[N12] GeSi6Sn3 [Cm], Ga-for-Sn substitution (Ga_Sn) (site 1 of 3), 1-in-9 replacement: calculated gap between filled and empty levels = 0.000 eV
[GFN1-xTB (tight binding)] MoS4Se2W2 [P-6m2], Bi-for-Mo substitution (Bi_Mo), 1-in-4 replacement (remark: doubtful: it relaxed to a cell whose proportions differ from the given one's by over 8%): calculated gap between filled and empty levels = 0.000 eV
[vdW-DF2] Mo2S6Sn [P3m1], vanadium-for-Mo substitution (site 1 of 2), 1-in-8 replacement: calculated gap between filled and empty levels = 0.000 eV
[vdW-DF2] Sn2Ge2Si3 [P1], neutral Si vacancy (site 5 of 6), 28-atom cell: calculated gap between filled and empty levels = 0.000 eV